We ran rev-vdW-DF2 on SiH<sub>2</sub>I(ads) on (Co,Si)-terminated CoSi(100) with CH<sub>2</sub>CHCH<sub>2</sub>(ads) already present at 3.4 nm⁻² (A = 1.17 nm²) (remark: the layer rearranges into a higher form than its reference, and a lower one may exist) and found that its adsorbate net charge from Bader charge analysis is 0.01 e, its ΔΦ<sub>ads</sub> is 0.15 eV and its highest unscaled harmonic adsorbate frequency ω<sub>max</sub> is 2158 1/cm. When HF-covered fluorinated anatase TiO<sub>2</sub>(001) (4.7 terminal F and 0.8 adsorbed HF per nm²) (cell area 1.28 nm²) is calculated with r2SCAN+rVV10 (remark: a rebuilt layer, which a real surface needn't reach), the mean QTAIM (Bader) atomic charge of added F bonded to 2 Ti is -0.73 e and the mean length of the F-Ti bonds formed by added F with Ti coordination number 2 is 1.999 Å. When the reaction Ga(acac)* + F* + Hacac(g) → Ga(acac)2* + HF(g) at a top Ga atom (originally bonded to 6 F) on sixfold-coordinated site on GaF<sub>3</sub>(01-12) (cell area 2.01 nm²) is calculated with ωB97M-V//r2SCAN+rVV10 (remark: not checked against measurements; a state may be metastable), the reaction energy for uptake of the ligand is -0.57 eV. When an In atom (bonded to 5 O at 2.10 to 2.32 Å) in amorphous oxide with a metal composition of In:Ga:Zn = 10:1:1 (defect-free quenched configuration #5) is calculated with r2SCAN meta-GGA (remark: such values missed their lab check, which had only other elements; a learned potential made the glass), the ¹¹⁵In quadrupolar coupling constant C_Q is 71 MHz and the electric field gradient asymmetry parameter is 0.31. When a complex of W at the Hf position and C at the O position (WHf–CO) in ordered Hf<sub>0.5</sub>Zr<sub>0.5</sub>O<sub>2</sub> in Pc, #7 (polar orthorhombic phase, Hf and Zr in alternate (001) planes, charge +1, spin 1/2, on the O site with 2 Hf and 1 Zr at a mean 2.11 Å, about C1 symmetry, nucleus: O with 1 W at 2.07 Å, 1 Hf at 2.08 Å and 1 Zr at 2.22 Å, 2.6 Å from the atom with the most spin) is calculated with HSE06 hybrid DFT (remark: this charge is never the stable one), the isotropic part of the ¹⁷O hyperfine tensor is -11.1 MHz, the ¹⁷O anisotropic hfi parameter (A∥ − a)/2 is -11.6 MHz, the e²qQ/h for ¹⁷O is -3.03 MHz, the asymmetry parameter η is 0.69, the net unpaired spin inside the atomic Voronoi polyhedron is 0.067 electrons and the net s-electron spin within the atom's projector augmented-wave sphere is 0.002 electrons. When one impact of a neutral 50 eV Ar atom on pristine Mo(110) (0° off normal, aimed 0.1 Å from the uppermost Mo, initial line of flight 0.10 Å from top Mo and 1.47 Å from Mo at depth 2.1 Å, T<sub>sub</sub> = 0 K, depth w.r.t. the uppermost host atom (+ below, − above)) is calculated with r2SCAN molecular dynamics (remark: one trajectory, not a mean), the projectile depth d(t = 0.8 fs) is -4.17 Å, the projectile depth d(t = 5 fs) is -3.52 Å, the projectile depth d(t = 9.2 fs) is -2.87 Å, the projectile depth d(t = 13.4 fs) is -2.22 Å, the projectile depth d(t = 17.8 fs) is -1.58 Å and the projectile depth d(t = 21.9 fs) is -1.21 Å. When the reaction SiHN(CH3)2* → N(CH3)2* + SiH* on Mo/Si-terminated tetragonal MoSi2(110) is calculated with optB88-vdW//rev-vdW-DF2 (remark: the same calculation in rev-vdW-DF2 missed its lab check), the forward barrier E<sub>a</sub>,fwd, referenced to the adsorbed reactant is 0.65 eV. When the reaction Ga* + 3 F* + NH3(g) → Ga vacancy + GaF2(NH2)(g) + HF(g) at a top Ga atom (originally bonded to 3 F and 2 O) on fluorinated β-Ga<sub>2</sub>O<sub>3</sub> (010) surface with an F coverage of 11.6 nm⁻² (cell area 1.37 nm²) is calculated with rev-vdW-DF2//r2SCAN+rVV10 (remark: r2SCAN+rVV10 missed its lab check on which materials etch; the surface is metastable, as it has a lower form), the overall reaction energy per atom removed is 4.21 eV. We ran ωB97X-D3(BJ) on the reactant complex of the gas-phase ligand exchange TaH3Cp2 + Al(CH3)3 → TaH2(CH3)Cp2 + AlH(CH3)2 (singlet) and found that its entropy relative to the separated reactants at 298 K and 1 bar is -172.5 J/(mol K), its additional inter-reactant Ta–Al bond distance is 3.45 Å, its Ta–Al Mayer BO (additional inter-reactant bond) is 0.20 and its Hirshfeld charge of the first reactant fragment is 0.30 e. We ran harmonic transition-state theory on r2SCAN+rVV10//rev-vdW-DF2 on the formation of surface-bound Mo(N(CH<sub>3</sub>)<sub>2</sub>)3 and N(CH<sub>3</sub>)<sub>2</sub> fragments from adsorbed Mo(N(CH<sub>3</sub>)<sub>2</sub>)4 on the (110) face of Mo<sub>5</sub>Si<sub>3</sub> terminated by Si atoms (remark: the same calculation in rev-vdW-DF2 missed its lab check on barriers; the barrier may be far too high, as the top wasn't joined to the reactant; no saddle, as the path falls straight to the products) and found that its log10 k<sub>f</sub>(200 °C) in s⁻¹ is 11.4, its log10 k<sub>f</sub>(300 °C) in s⁻¹ is 11.5, its log10 k<sub>f</sub>(400 °C) in s⁻¹ is 11.6, its log10 k<sub>b</sub> (s⁻¹ per site, unit coverages) at 300 °C is -2.2 and its log10 of the reaction probability per incident gas molecule at 300 °C is 0.0. When a free-standing 1.1 nm thick (100) film of CuAl2 in I4/mcm (11 atomic layers, both faces Al-terminated and cut 1.09 Å above the next Al layer, with 3.5 Cl atoms/nm² adsorbed in an ordered layer on the top face, 300 K, current along [001]) is calculated with r2SCAN meta-GGA (remark: not checked against measurements; partly reconstructed from the ideal cut), the ballistic conductance per unit width for a Fermi level shift of -0.2 eV is 12.2 G₀/nm, the ballistic conductance per unit width for a Fermi level shift of -0.1 eV is 12.3 G₀/nm, the ballistic conductance per unit width for a Fermi level shift of +0.1 eV is 10.7 G₀/nm and the ballistic conductance per unit width for a Fermi level shift of +0.2 eV is 10.3 G₀/nm. When the reaction SiClF2* → SiF2* + Cl* on Si-terminated HfSi(210) (axes b < c < a) is calculated with rev-vdW-DF2 (remark: this method missed its lab check), the forward barrier E<sub>a</sub>,fwd, referenced to the adsorbed reactant is 0.08 eV. We ran HSE06 hybrid DFT on v<sub>Sc</sub>-mediated Zn<sub>Sc</sub> diffusion in C-type Sc<sub>2</sub>O<sub>3</sub> (path: the lowest for long-range travel, charge -4) (remark: the pair may not be bound; a rival form or path lies close; not checked against measurements) and found that its ΔP<sub>min</sub>, lowest principal value of the transition-state elastic dipole tensor less the orientational average of the ground-state one (P > 0 for expansion) is -7.0 eV, its ΔP<sub>2</sub> (ΔP<sub>1</sub> ≤ ΔP<sub>2</sub> ≤ ΔP<sub>3</sub>), principal values of the saddle-point elastic dipole minus the orientation-averaged ground-state dipole, positive = expansive is 2.8 eV and its highest principal value of the activation elastic dipole tensor (saddle point minus orientation-averaged ground state, positive for expansion) is 9.3 eV. When interstitial O next to a vacancy of Al in Al3Zr in I4/mmm (vacancy on the 4e Al site, D023 structure) is calculated with RPBE + defect scattering theory (remark: not checked against measurements), the direction-averaged residual resistivity per atomic percent in the dilute limit is 52.9 μΩ cm per at.%. When the gas-phase reaction Co(Me-amd)2 → Co(Me-amd)(CH3) + CH3NCNCH3 (Me-amd: N,N'-dimethylacetamidinate) is calculated with transition-state theory on ωB97M(2)//PBE0-D3(BJ) with Lindemann falloff (remark: the same calculation in ωB97M-V missed its lab check on main-group rates; the saddle lies below the separated products; a ground state's spin is unsure; a bond opens before this saddle, over an unknown barrier), the log10(k<sub>max</sub> / s⁻¹) at 300 °C in 100 Pa N<sub>2</sub>, with k<sub>max</sub> an upper bound on the rate constant is -7.3. When vacancy-mediated migration of Ga in NbN in P-6m2, #187 (substitutional on the N site, paired with V_N) is calculated with r2SCAN meta-GGA (remark: this method missed its lab check), the E<sub>a</sub> for diffusion at constant c<sub>v</sub> is 2.96 eV. When the second transition state in the aqueous oxidation of the Si-Ge bond of SiH3-GeH3 (a cluster model of SiGe) by H2O2 with NH3 (3 further explicit waters, etchant at 1 mol/L, its parts already together, multistep oxidation; at this point: Ge-O forms, Si-Ge breaks, O-O breaks and H transfer) is calculated with B3LYP-D4/C-PCM, the r(Si–Ge_leaving) is 2.571 Å and the magnitude of the imaginary frequency ν‡ is 358 1/cm. We ran rev-vdW-DF2 on the band of the C-C stretch of CH3 bonded to C (mixed with the C-C stretch of CH2 bonded to C and Si; one mode per cell) at the reacting site after the step Si-H* + Si(nPr)Cl3 → Si-Si(nPr)Cl2* + HCl on Si(100)-(2×1):H with one H bonded to each Si of every dimer (simulation cell of 1.2 nm²) (remark: the product may have lower forms) and found that its mean length of the bonds involved in the stretch is 1.529 Å. We ran HSE06 ΔSCF on r2SCAN+rVV10 geometries on a C atom (in a molecule with no bond to the surface; bonded to H, O and 2 C) of intact adsorbed iPrOH on (0001) face of low quartz (α-SiO<sub>2</sub>), terminated by geminal silanols at 9.7 per nm² (adsorption density 0.70 nm⁻²) (remark: its lab check passed, but had no case like this) and found that its C 1s core ionization energy (relative to the vacuum level of the surface with no adsorbate, calibrated using one experimental peak) is 292.11 eV. When one NH3 molecule in vitreous TiSi<sub>2</sub>O<sub>6</sub> (most stable location in one simulation box, center-to-nearest-atom distance in undisturbed glass: 2.26 Å, shortest contact: H···O 1.79 Å) is calculated with rev-vdW-DF2 on r2SCAN+rVV10 geometries (remark: not checked against measurements; a learned potential made the glass; bonds of the glass change), the E(host + dissolved gas) − E(host) − E(free gas) is -1.44 eV. When a surface O atom (bonded to H and In, and to Hf of the adsorbate; 0.5 Å above the adsorbate-free surface's top heavy atom) beside reacted Hf(NMe2)4 (turned into C8H25HfN4 (with H from the slab, on In and O)) on hydroxylated bixbyite In2O3(111), with 3.4 bridging OH per nm² (coverage 0.56 per nm²) is calculated with r2SCAN+rVV10 (remark: other products may be lower), the O–H bond length is 0.96 Å, the O–In bond length is 2.26 Å and the interatomic distance of the O-Hf bond (substrate to adsorbate) is 2.22 Å. We ran r2SCAN+rVV10 on one H2O molecule in vitreous MgAl<sub>2</sub>O<sub>4</sub> (most stable location in one simulation box, center-to-nearest-atom distance in undisturbed glass: 2.18 Å, shortest contact: H···O 1.65 Å) (remark: not checked against measurements; a learned potential made the glass; bonds of the glass change; for the intact gas, which may also react with the glass) and found that its E(host + dissolved gas) − E(host) − E(free gas) is -0.70 eV and its change in zero-point energy on dissolution is 0.13 eV. When zinc blende BeO with Mg on 50% of the cation sites (stress-free, one quasi-random Be24Mg24O48 cell) is calculated with r2SCAN meta-GGA (remark: not checked against measurements), the a lattice parameter is 4.182 Å. We ran harmonic transition-state theory on rev-vdW-DF2 on the AlH(CH<sub>3</sub>)<sub>2</sub>* → AlH(CH<sub>3</sub>)* + CH<sub>3</sub>* step on a mixed Al/Ni-terminated NiAl(110) slab carrying 7.5 co-adsorbed Cl per nm² (A = 0.94 nm²) (remark: this method missed its lab check on clean surfaces' barriers) and found that its log10 k<sub>b</sub> (s⁻¹ per site, unit coverages) at 300 °C is 5.1 and its log10 γ (reaction probability per gas-phase collision with the surface, no blocking by the layer, 300 °C) is 0.0. We ran r2SCAN ΔSCF on an In atom (with a share of the trapped electrons; neighbours O at 2.06, 2.11 and 2.18 Å; nearest metal Ga at 2.63 Å; 1.62 Å from the defect) at an O vacancy (charge 0; the missing O was bonded to 1 In, 1 Ga and 2 Zn; nearest metals In at 1.6 Å, Ga at 1.9 Å, Zn at 2.1 Å, Zn at 2.1 Å and Zn at 3.5 Å) in amorphous oxide with a metal composition of In:Ga:Zn = 1:3:6 (remark: not checked against measurements; a learned potential made the glass) and found that its indium 3d core-level binding energy minus its mean value in the film without defects is 0.14 eV. We ran optB86b-vdW on r2SCAN geometries on dissolved Ir in MoC in P-6m2 (rich limits set by the pure elements or spontaneous vacancies, ignoring other compounds) (remark: the same calculation in r2SCAN missed its lab check) and found that its Mo-rich equilibrium activation enthalpy of diffusion via V_Mo, with its most stable site as the zero of energy is 9.12 eV and its equilibrium activation energy Q for diffusion via Mo vacancies in the C-rich limit, measured from its lowest-energy site is 8.67 eV. When Co on Al's site at the threading edge (a-type) dislocation in AlN in P63mc (Burgers vector 1/3⟨11-20⟩, line along [0001], glide plane (1-100), core structure: 4 ring, one defect per 10.0 Å of line) is calculated with dielectric-dependent r2SCAN hybrid on r2SCAN geometries (remark: the same calculation in r2SCAN missed its lab check in Si; the clean core has a lower form, which was corrected for), the defect–dislocation interaction energy at defect charge q = -1, with attraction counted as positive is 1.33 eV. When the etch step (*Ge)(*Si)(*SiH)GeH + H2O(g) → (*Ge)(*Si)GeH(OH) + *SiH2 (H2O breaking the Ge-Si dimer bond) on Si0.5Ge0.5(100)-(2×1), with one H on each dimer atom (at the Ge that starts bonded to H at 1.54, Si at 2.40, Si at 2.46 and Ge at 2.44 Å, whose 2.46 Å bond breaks, 1.22 nm² cell) is calculated with transition-state theory on rev-vdW-DF2//r2SCAN+rVV10 (remark: r2SCAN+rVV10 missed its lab check on barriers; one random arrangement of the alloy), the common logarithm of the rate in s⁻¹ per empty site for crossing the barrier from the gas at 1 Torr and 25 °C is -16.8, the common logarithm of the rate in s⁻¹ per empty site for crossing the barrier from the gas at 1 Torr and 250 °C is -8.3, the common logarithm of the rate in s⁻¹ per empty site for crossing the barrier from the gas at 1 Torr and 600 °C is -3.6, the log base 10 of the per-second reaction rate constant of the adsorbed species at 25 °C is -10.5 and the log base 10 of the per-second reaction rate constant of the adsorbed species at 250 °C is -0.9. We ran transition-state theory with Eckart tunneling on PBE0-D3(BJ)//ωB97X-D3(BJ) on the gas-phase protolysis NiCp(NO) + HCl → NiCl(NO) + CpH (remark: the same calculation in ωB97M-V missed its lab check on rates; spin-contaminated; part of the path wasn't followed, so the barrier may be higher; a lower saddle may exist) and found that its log10 k at 100 °C (high-pressure limit, k in cm³ molecule⁻¹ s⁻¹) is -20.8, its log10 k at 200 °C (high-pressure limit, k in cm³ molecule⁻¹ s⁻¹) is -18.9, its log10 k at 300 °C (high-pressure limit, k in cm³ molecule⁻¹ s⁻¹) is -17.6 and its log10 k at 400 °C (high-pressure limit, k in cm³ molecule⁻¹ s⁻¹) is -16.6. When a complex of a missing N atom and Hf at the Si position (VN–HfSi) in beta-Si<sub>3</sub>N<sub>4</sub> (charge +3, on the N site with 3 Si at 1.73 Å, atom: N with 2 Si at 1.72 to 1.73 Å and 1 Hf at 1.98 Å, 2.0 Å from the defect) is calculated with r2SCAN ΔSCF (remark: such values missed their lab check), the nitrogen 1s core-electron binding energy minus its value at the same site in the defect-free lattice is 0.79 eV, the N 1s core-level binding energy shift relative to the average over N sites in the perfect crystal is 0.89 eV, the initial-state N 1s binding-energy shift with respect to the corresponding site in the pristine crystal is 1.12 eV and the core-hole screening component of the nitrogen 1s XPS chemical shift vs. the same crystallographic site in the defect-free crystal is -0.33 eV. When the ligand transfer F* + GaCl3 → Cl* + GaFCl2, which hands Cl to a top Al atom (originally bonded to 5 F) on α-AlF<sub>3</sub>(01-12), 5c site (cell area 1.92 nm²) is calculated with ωB97M-V//r2SCAN+rVV10 (remark: not checked against measurements), the energy of the most stable bound state found, relative to the separated reactants is -1.99 eV. We ran HSE06 hybrid DFT on Mg at the Sn position (MgSn) in rutile SnO<sub>2</sub> (net magnetization 1 μB (q = -1), 0 μB (q = -2)) (remark: the carrier moves to other atoms on the way, and a lower barrier may exist; such barriers missed their lab check, and real ones can be far lower) and found that its classical hole trapping barrier from configuration-coordinate potential energy curves, defect charge -2 before capture is 0.15 eV and its Marcus barrier for valence-band hole capture by the -2 charge state is 0.01 eV.